Computed values

compound & symmetry & functional & formation energy [eV per atom] \\
\hline
WMoO6 & P21/c & r2SCAN+U & -2.0 \\
Cu2SiSe3 & Imm2 & HSE06 & -0.4 \\